Computed values

rVV10 gives HfZrSe3Te in P3m1 a density of states N(E) averaged over approximately EF ± 0.2 eV of 0.212 states/eV per atom. r²SCAN+rVV10 gives MgTlO6I in P312 a ΔEf of -1.18 eV per atom. MACE-MPA-0 (machine-learned potential) gives Sc9Hf2Zr in Immm a ΔEf of 0.07 eV per atom. GGA-PBEsol gives InAl₃O₆ in R3̄ a minimum optical phonon frequency ω_min at the Γ point (imaginary modes negative) of 127.2 cm-1, a direction-averaged optical dielectric constant of 3.526, a mean κ_lat (T = 300 K) of 10.93 W/m·K, a κL perpendicular to c at 300 K of 12.33 W/m·K, an isotopically pure lattice thermal conductivity κ_pure at 300 K, averaged over x, y and z of 10.94 W/m·K and a long-wavelength refractive index n∞ averaged over polarisation directions of 1.878. r²SCAN predicts that Sc₃InN₄ in Pmmm (-1.2% biaxial strain in the (010) plane) has a minimum optical phonon frequency ω_min at the Γ point (imaginary modes negative) of 140.5 cm-1. PET-MAD-S 1.6 (machine-learned potential) predicts that Nb₃AsP₂ in Fdd2 has a compression modulus of 166 GPa. HSE predicts that NbAlN2 in I41/amd has a density of states N(E) averaged over approximately EF ± 0.2 eV of 0.169 states/eV per atom. rSCAN gives germanium disulfide in Fdd2 a calculated bandgap energy of 2.82 eV. As measured, GeS2 (amorphous, glass) has an optical gap of 3.2 eV (approximate).